Simulation summary

1. O vacancy near the SiO2/Si(001) interface (model 2), z = 2.5 Å into a-SiO2 (z = 0 at interface 1), bonding neighbors: 2 Si: HSE06 hybrid DFT (remark: one site in one model; one charge is only metastable; this method missed its lab check) Fermi level above the amorphous SiO2 VBM at which charge states +2 and 0 have equal formation energy 2.51 eV, (+2/0) charge transition level below the CBM of amorphous SiO2 4.96 eV, defect level (+1/0) above E_V of silicon -2.08 eV, CTL (+1/0) depth below the Si CBM 3.21 eV, Fermi level above the amorphous SiO2 VBM at which charge states +1 and 0 have equal formation energy 1.69 eV, (+1/0) charge transition level below the CBM of amorphous SiO2 5.79 eV